First-principles data

With PBEsol, we obtain for Ar on Nb's site at the 1/2⟨111⟩ screw dislocation in Nb in Im-3m (Burgers vector 1/2⟨111⟩, line along ⟨111⟩, one defect per 8.5 Å of line) an Ar nearest-neighbour distance at the dislocation core of 2.64 angstrom, a Löwdin charge on Ar at the dislocation core of 0.42 e, a distance of the lowest-energy site from the dislocation core centre of 1.0 angstrom and an excess Voronoi volume of its most stable site in the clean dislocation core of 2.8 %.